Simulation summary

With PBEsol, we obtain for a neutral Ga-on-Y antisite defect ($\mathrm{Ga_{Y}}$) in trigonal SrYZn$_2$Ga$_2$ (P-3m1, No. 164) (24-atom cell) a density of states within about 0.4 eV of the Fermi level of 0.447 states/eV per atom.
With LDA, we obtain for the (100) surface of Sn2GeSi2 (C2/m) (10.4 Å film, hydrogen-capped) (remark: doubtful: it includes the strain energy of another functional's geometry) a surface energy relative to the bulk and H2 molecules of 0.169 J/m².
With rev-vdW-DF2, we obtain for Al-site Zn ($\mathrm{Zn_{Al}}$) (site 1 of 2) in tetragonal Rh$_5$InAl$_4$ (P4/mmm, No. 123) (1 in 16) (remark: doubtful: it includes the strain energy of another functional's geometry) a substitution energy of 1.09 eV.
Calculations on tetragonal Ga$_2$Al$_3$As$_3$Sb$_2$ (I-4m2, No. 119) with PET-MAD-S 1.6 (machine-learned potential) (remark: without LO-TO splitting) yield a highest zone-center phonon frequency of 363 cm⁻¹.
Calculations on tetragonal La$_8$Ge$_5$Sb (I-4, No. 82) with vdW-DF2 yield a density of states within about 0.4 eV of the Fermi level of 0.696 states/eV per atom.
Calculations on orthorhombic MgCoCrS$_4$ (Imma, No. 74) with HSE06 yield a computed widest gap near the Fermi level of 1.798 eV, a computed gap between filled and empty levels of 1.798 eV and a largest spin moment on one atom of 3.024 μB.
Calculations on trigonal BaSbAsO$_6$ (P312, No. 149) with r2SCAN yield a lattice constant a of 5.119 Å, a lattice constant c of 5.829 Å, a density of 5.399 g/cm³, a mean distance to the nearest neighbour of 1.961 Å and a shortest distance between two atoms of 1.852 Å.
With SG4, we obtain for rhombohedral CoPdGe$_2$Si$_2$ (R3m, No. 160) a density of states within about 0.4 eV of the Fermi level of 0.285 states/eV per atom.
Calculations on triclinic Sr$_3$Zn$_3$Ga (P-1, No. 2) with rev-vdW-DF2 (remark: doubtful: it includes the strain energy of another functional's geometry) yield a formation energy of -0.30 eV per atom.
With PET-OMAD-S (machine-learned potential), we obtain for a (0001)-oriented rhombohedral BaPb$_3$ surface (R-3m, No. 166) (14.3 Å film) a surface energy of 0.34 J/m².
Calculations on monoclinic InGa$_4$P$_3$NSb (Cm, No. 8) with WC yield a computed band gap of 0.00 eV.
Calculations on a (10-11)-oriented rhombohedral Ti$_2$Se$_3$ surface (R-3c, No. 167) (5.2 Å film) with PBEsol yield an electron affinity of 4.71 eV.
Calculations on orthorhombic Mg$_5$ZnGa$_6$ (Immm, No. 71) with N12 (remark: doubtful: it includes the strain energy of another functional's geometry) yield a formation energy of -0.13 eV per atom.
With PBEsol, we obtain for Al-site Ga ($\mathrm{Ga_{Al}}$) (11-fold site) in hexagonal IrAl$_3$ (P6$_3$/mmc, No. 194) (1.85% Ga) a density of states within about 0.4 eV of the Fermi level of 0.230 states/eV per atom.
With PBEsol, we obtain for a (110) film of TiMo2 (about 11 Å thick, with Ta for the outermost Ti) a work function of 4.70 eV.
With PET-OMat-S (machine-learned potential), we obtain for Co-site Ni ($\mathrm{Ni_{Co}}$) (14-fold site) in tetragonal Hf$_2$ZrCo$_3$ (P4/mmm, No. 123) (1 in 12) a substitution energy of -0.03 eV.
With PBEsol, we obtain for a neutral Se monovacancy ($\mathrm{V_{Se}}$) (site 3 of 5) in a sheet of Hf$_3$Zr$_2$Se$_{10}$ (30-atom cell) (remark: doubtful: the moment doesn't fit the electron count, so bands are partly filled on this k-mesh) a net spin moment of the cell of 0.667 μB and a largest spin moment on one atom of 0.057 μB.
With r2SCAN, we obtain for Pb substituting for Nb (12-fold site) in Nb5Te4 (I4/m) (1 in 15) a density of states within about 0.4 eV of the Fermi level of 0.536 states/eV per atom.
With r2SCAN, we obtain for monoclinic CdZn$_2$Se$_3$ (Cc, No. 9) a volume of 24.6 Å³ per atom.
With r2SCAN, we obtain for a (001)-oriented tetragonal CoPt surface (P4/nmm, No. 129) (7.2 Å film) a density of states within about 0.2 eV of the Fermi level of 1.055 states/eV per atom, a spin polarisation near the Fermi level of -68.62 % and a largest spin moment on one atom of 2.092 μB.
With LDA, we obtain for monoclinic Ag$_2$Zn$_2$TeO$_6$ (C2/m, No. 12) a mean electron effective mass of 0.46 electron masses.
Calculations on Ge-site Si ($\mathrm{Si_{Ge}}$) in orthorhombic TiCoGe (Pnma, No. 62) (1 in 8) with BEEF-vdW yield a density of states within about 0.4 eV of the Fermi level of 0.812 states/eV per atom.
Calculations on cubic Y$_2$Mo$_2$O$_7$ (Fd-3m, No. 227) with HSE12s yield a largest spin moment on one atom of 1.333 μB.
With HSE06, we obtain for a (100)-oriented monoclinic Au$_8$Al surface (C2/m, No. 12) (8.8 Å film) a computed band gap of 0.00 eV.